DFT results

Task: estimate the r²SCAN result for a Zn atom (bonded to 4 O at 1.95 to 2.08 Å) in amorphous In-Ga-Zn oxide (In:Ga:Zn = 1:4:1) (defect-free, quenched sample 3) (remark: such values missed their lab check; a learned potential made the glass; the sign means little, as η is near 1).
Answer: ⁶⁷Zn NMR quadrupolar coupling parameter C_Q 20.9 MHz and EFG tensor asymmetry 0.94

Q: What does LAK on r²SCAN geometries give for a Zn atom (bonded to 4 O; 3.70 Å from the defect) at an O vacancy with one H 3.6 Å away (charge -1; as H on metal; the missing O was bonded to 4 Zn; the metals nearest to the vacant site are Zn at 1.6 Å, In at 1.6 Å, Zn at 1.9 Å, Zn at 3.3 Å and Zn at 3.5 Å) in a-InGaZnO (In:Ga:Zn = 1:3:6) (remark: such values missed their lab check; a learned potential made the glass; metals trap two of the electrons, and in HSE06 such forms are almost never as stable as charge +1)?
A: The ⁶⁷Zn NMR quadrupolar coupling parameter C_Q is 18.2 MHz.